## RbBeH3 in Pm-3m
r2SCAN results
net spin moment: 0.00 μ_B/atom

## KMoF4 in Cmcm, No. 63
r2SCAN+U results
volume: 17.0 A^3/atom

## CsCr2F6 in Pnma, No. 62
r2SCAN+U results
remark: the magnetic order is undecided
net spin moment: 0.78 μ_B/atom

## Cu2HfS2Cl2 in P-3m1, No. 164
r2SCAN+rVV10 results
net spin moment: 0.00 μ_B/atom

## MnSn2Se3 in P21/m
r2SCAN results
calculated band gap: 0.68 eV

## V3Pt in Pm-3m, No. 221, spin polarisation off
r2SCAN results
formation enthalpy: -0.27 eV atom⁻¹

## Gd2Ir3PtSi4 in P-4m2, No. 115
r2SCAN results
compression modulus: 178 GPa

## CsAlTi2O6 in P-1, No. 2
r2SCAN+rVV10 results
volume: 13.8 A^3/atom

## PaPd2Sn in Fm-3m, No. 225
r2SCAN results
volume: 20.0 A^3/atom

## Ba3Sc4O9 in R-3m, No. 166
r2SCAN results
volume: 14.4 A^3/atom

## Cs3EuAlTe4 in C2, No. 5
PBE results
net spin moment: 0.78 μ_B/atom

## PbHgF6 in R-3, No. 148
r2SCAN+rVV10 results
volume: 15.3 A^3/atom